WMoCuAl5 (P4/mmm), +0.75% shear strain between [110] and [001] / PBEsol / mean nearest-neighbour (NN) spacing: 2.655 Å / shortest Al–neighbor distance in the first coordination shell: 2.654 Å / longest Al–neighbour distance in the first coordination sphere: 2.855 Å